DFT results

A Zn atom (bonded to 4 O at 1.92 to 2.09 Å) in a-In–Ga–Zn–O with cation ratio In:Ga:Zn = 1:1:2 (non-defective cell, melt-quench realization 5) was studied in HSE06 on r2SCAN geometries (remark: such values missed their lab check; a learned potential made the glass; the sign means little, as η is near 1), where its ⁶⁷Zn C_Q equals -14.8 MHz.
Within r²SCAN, a Zn atom (bonded to 4 O; to 5 O without the defect; 3.95 Å from the defect) at an O vacancy holding two H (charge 0; as two H on metals; the missing O was bonded to 2 Ga and 1 Zn; nearest metals Zn at 1.9 Å, Ga at 1.9 Å, Ga at 2.1 Å, Ga at 3.0 Å and Ga at 3.1 Å) in amorphous In-Ga-Zn oxide (In:Ga:Zn = 1:1:4) (remark: such values missed their lab check; a learned potential made the glass; includes a lasting rearrangement of the glass) is found to have a ⁶⁷Zn C_Q of -28.8 MHz and an asymmetry parameter of the nuclear quadrupole interaction of 0.45.